{"formula": "In2Te3", "sg": "I4_1md, no. 109", "xc": "DFT (LDA)", "median energy of optical excitations [eV]": 3.764}